Simulation summary

According to DFT-PBEsol, Sc4PSe3 [Cmmm, #65] (wavelength: 633, thickness: 10) has a CIELAB b* of -3, a chroma of 3, a planar-surface α_s of 54 %, a T_vis (daylight, 10 nm thick film) of 58 %, a spectral bandwidth of optical hyperbolicity of 0.00 eV and a reflectivity difference ΔR between polarisations at λ = 633 nm of 6 points.